GGA-PBEsol run on AgSbTe [C2/c] (remark: doubtful) finished: hole conductivity effective mass (directional harmonic mean) = 0.219 m₀
TASK run on cubic LiTiRhSn [F-43m, No. 216] finished: hole conductivity effective mass (directional harmonic mean) = 0.859 m₀
r²SCAN run on Na2ZnO2 [Ibam] (remark: doubtful) finished: hole conductivity effective mass (directional harmonic mean) = 1.658 m₀
r²SCAN run on SrPbCl4 [P4/mmm] finished: hole conductivity effective mass (directional harmonic mean) = 1.353 m₀
DFT-LDA run on hexagonal ordered Cs0.5Rb0.5LaO2 [P-6m2, No. 187] finished: hole conductivity effective mass (directional harmonic mean) = 1.480 m₀
r²SCAN run on monoclinic AgGaSe2O8 [C2/m, No. 12] (remark: doubtful) finished: hole conductivity effective mass (directional harmonic mean) = 4.356 m₀
DFT-LDA run on rhombohedral ScAs3Te6 [R3m, No. 160] finished: hole conductivity effective mass (directional harmonic mean) = 0.184 m₀, G_Hill = 27.13 GPa, VRH Young's modulus = 67.32 GPa, elastic constant C11 = 96.35 GPa, elastic constant C12 = 24.95 GPa
r²SCAN run on orthorhombic MgAg2SiS4 [Pmn2_1, No. 31] finished: hole conductivity effective mass (directional harmonic mean) = 1.041 m₀, G_Hill = 17.04 GPa, VRH Young's modulus = 46.72 GPa, highest Γ-point phonon frequency of the simulation cell = 528.3 cm-1, Poisson's ratio νH in the Hill approximation = 0.370, polycrystalline longitudinal sound velocity = 4.668 km s⁻¹
r2SCAN+rVV10 run on HfZrTi2Ni4Ge4 [Pm] finished: hole conductivity effective mass (directional harmonic mean) = 0.655 m₀, HfTiNi2Ge2–ZrTiNi2Ge2 mixing energy (R3m endmembers as reference) = 0.233 meV per atom
GGA-PBEsol run on tetragonal CaZnSi2N4 [I-4, No. 82] (remark: doubtful) finished: hole conductivity effective mass (directional harmonic mean) = 3.112 m₀
mTASK run on monoclinic Rb2TiCl2Br4 [C2/m, No. 12] (remark: doubtful) finished: hole conductivity effective mass (directional harmonic mean) = 2.365 m₀
AK13 run on monoclinic ordered Y2Sc0.5Al0.5N3 [C2/m, No. 12] finished: hole conductivity effective mass (directional harmonic mean) = 0.477 m₀
MS2 run on NaRhSe2 [P-3m1] finished: hole conductivity effective mass (directional harmonic mean) = 1.710 m₀
HLE16 run on orthorhombic Al5P3Se3 [Pmm2, No. 25] finished: hole conductivity effective mass (directional harmonic mean) = 1.257 m₀
LDA+SOC run on orthorhombic BaGeF4 [Amm2, No. 38] finished: hole conductivity effective mass (directional harmonic mean) = 2.550 m₀
HSE run on monoclinic ordered MgPbP0.5As1.5 [C2, No. 5] finished: hole conductivity effective mass (directional harmonic mean) = 0.135 m₀
r²SCAN run on tetragonal LiSrSb [P4/nmm, No. 129] finished: hole conductivity effective mass (directional harmonic mean) = 0.306 m₀
r²SCAN run on triclinic ordered In0.5Ga0.25Al0.25Sb0.25As0.75 [P1, No. 1] finished: hole conductivity effective mass (directional harmonic mean) = 0.104 m₀, highest Γ-point phonon frequency of the simulation cell = 342.7 cm-1, In2GaAlAs4–In2GaAlSb4 mixing energy (I-4 endmembers as reference) = 16.73 meV per atom
MS0 run on tetragonal SrTaNO2 [P4mm, No. 99] (remark: doubtful) finished: hole conductivity effective mass (directional harmonic mean) = 0.580 m₀
r²SCAN run on monoclinic CdC2N2Se2 [C2/c, No. 15] (remark: doubtful) finished: hole conductivity effective mass (directional harmonic mean) = 1.466 m₀
GGA-PBEsol run on trigonal CdTiTeO6 [P312, No. 149] (remark: doubtful) finished: hole conductivity effective mass (directional harmonic mean) = 1.947 m₀
TASK run on orthorhombic Ba4Li3AgAs4 [Imm2, No. 44] finished: hole conductivity effective mass (directional harmonic mean) = 0.363 m₀
rev-vdW-DF2 run on rhombohedral KRhSe2 [R3m, No. 160] finished: hole conductivity effective mass (directional harmonic mean) = 1.333 m₀
r²SCAN run on monoclinic Na3Li2InO4 [C2, No. 5] (remark: doubtful) finished: hole conductivity effective mass (directional harmonic mean) = 1.653 m₀